We ran DFT-PBE on the (11-20) surface plane of HfVN<sub>2</sub> [P-6m2] (8.9-Å-thick slab) and found that its work function Φ is 3.83 eV. We ran DFT-PBE on ordered Ge<sub>0.5</sub>Sn<sub>2</sub>Si<sub>0.5</sub>N<sub>4</sub> [Pm] and found that its conduction-band effective mass is 0.16 m₀.